TASK predicts that a Se vacancy near the interface of amorphous HfO2 on monolayer WSe2 (distance 1.6 Å from interface 2 into the WSe2 monolayer, site bonded to 3 W atoms) (remark: one site in one model; shallow levels aren't counted) has a q_stable at E_F = E_V(monolayer WSe2) of 0.00 e and a stable defect charge at E_C − E_F = 0 in 1L WSe2 of -1 e.